{"formula": "Ag9 Ru10 Sc10 Si1 Zr5(001)", "sg": "I4, #79", "xc": "BEEF-vdW, on RPBE's structures", "adsorption energy of H by BEEF-vdW [eV]": -0.75, "adsorption energy of CO by BEEF-vdW [eV]": -2.94, "adsorption energy of H less that of CO by BEEF-vdW [eV]": 2.19}